Calculated properties

r2SCAN+rVV10 gives a free-standing (010) slab of antipolar orthorhombic (Pbca) HfO2 with 4 cation layers (clean slab, indexed to a 10.0 × 5.2 × 5.0 Å bulk cell) (remark: not checked against measurements) a bulk energy of the parent phase with respect to monoclinic P21/c bulk of 24.0 meV per cation.